Crystal & Space group & Functional & Result & expt. \\
\hline
Cr$_4$Si$_3$F$_{24}$ & R$\bar{3}$ & r²SCAN+U+rVV10 & E$_{form}$ -3.2 eV atom⁻¹ & - \\
S$_2$O$_7$I$_3$Cl$_3$ & P1 & HSE06 & calculated band gap 2.7 eV & - \\
WFe2Be & Fm-3m & PBEsol & theoretical density 11.54 g cm⁻³; Fermi-level density of states 0.05 per eV per atom & - \\
NbBAs & P63/mmc & PBE & theoretical density 7.30 g cm⁻³; energy relative to competing phases 1189 meV atom⁻¹; crystal binding energy relative to isolated atoms 4.85 eV atom⁻¹; Fermi-level density of states 0.69 per eV per atom & - \\
Cs$_2$MgSn & Cmcm & r2SCAN & theoretical density 3.53 g cm⁻³; crystal binding energy relative to isolated atoms 1.83 eV atom⁻¹ & - \\
NaMnF$_4$ & P2$_1$/c & PBE & net magnetic moment μ 0.7 μ_B/atom & - \\
ZrFe6Ga6 & Immm & PBEsol+DMFT at 600 K with a fixed double counting & share of the density of states projected onto magnetic ions at the poorer gap edge in dynamical mean-field theory (0 if there is no gap or a wide band sets it) 0.0 %; DMFT average long-lived local moment per Fe atom 1.5 μ_B & - \\
neptunium trioxide & Pnma & r2SCAN & highest magnetic moment on any atom 0.94 μ_B; magnetization 0.00 T; E(lowest non-FM order) − E(FM) -20 meV per magnetic atom & - \\
YFe$_4$Ge$_2$ & Pnnm & PBE & E$_{form}$ -0.3 eV atom⁻¹ & - \\
pyrite iridium ditelluride & - & PBE & theoretical density 10.62 g cm⁻³; energy relative to competing phases 76 meV atom⁻¹; crystal binding energy relative to isolated atoms 4.26 eV atom⁻¹; Fermi-level density of states 0.84 per eV per atom & IrTe2 (P-3m1): density 10.3 g/cm³ (X-ray density) \\
ZrNBr & P-3m1 & r²SCAN+rVV10 & theoretical density 5.21 g cm⁻³; energy relative to competing phases 9 meV atom⁻¹; crystal binding energy relative to isolated atoms 6.02 eV atom⁻¹ & - \\
LaPt2B2 & Fddd & r2SCAN & theoretical density 11.40 g cm⁻³; energy relative to competing phases 175 meV atom⁻¹; crystal binding energy relative to isolated atoms 6.25 eV atom⁻¹; Fermi-level density of states 0.43 per eV per atom & - \\
Tb$_5$O$_4$(SeO$_3$)$_2$Cl$_3$ & C2/m & HSE06 & cell volume per atom 16 Å^3/atom & - \\
CuWO3F2 & P21/m & r2SCAN & theoretical density 6.23 g cm⁻³; crystal binding energy relative to isolated atoms 5.29 eV atom⁻¹ & - \\
ThMn$_4$P$_2$ & P4$_2$/mnm & r²SCAN+rVV10 & theoretical density 7.97 g cm⁻³; energy relative to competing phases 24 meV atom⁻¹; crystal binding energy relative to isolated atoms 4.62 eV atom⁻¹; Fermi-level density of states 0.67 per eV per atom & - \\
rhombohedral TlSO3F & R-3m, no. 166 & rev-vdW-DF2 & theoretical density 4.27 g cm⁻³; energy relative to competing phases 86 meV atom⁻¹ & - \\